Calculated properties

Task: estimate the PBE result for a Bi dopant on a Ge site (BiGe) in A15 Nb$_{3}$Ge (site fraction 1/8) (remark: doubtful).
Answer: DOS within ~0.4 eV of E$_{F}$ 0.982 states/eV per atom

Task: estimate the PBE result for Sr$_{2}$MgIn$_{3}$Ag$_{2}$ in I4mm, #107.
Answer: DOS within ~0.4 eV of E$_{F}$ 0.411 states/eV per atom

Task: estimate the r2SCAN result for a neutral In-on-Mg antisite in MgZrInC in P-6m2 (32-atom cell).
Answer: DOS within ~0.4 eV of E$_{F}$ 0.237 states/eV per atom

Q: What does r2SCAN give for Zr substituting for La in LaB6 in Pm-3m (1 in 4)?
A: The DOS within ~0.4 eV of E$_{F}$ is 0.132 states/eV per atom.